1. N* on chd-precovered Ru(0001) (1.9 chd nm⁻²), 1.59 nm² cell, chd: 1,3-cyclohexadiene: rev-vdW-DF2 (remark: this method missed its lab check on clean surfaces; the clean surface's cell may differ in width) change in adsorption energy from the clean surface (positive if weaker) 0.08 eV
2. MoCl₄ adsorbed on the Mo(110) surface precovered with 10.7 × 10^14 NH/cm², lateral cell area: 1.12 nm²: r2SCAN+rVV10//rev-vdW-DF2 (remark: the same calculation in rev-vdW-DF2 missed its lab check on clean surfaces; an adsorbed state may be short-lived; it may split as it lands) change in adsorption energy from the clean surface (positive if weaker) 2.83 eV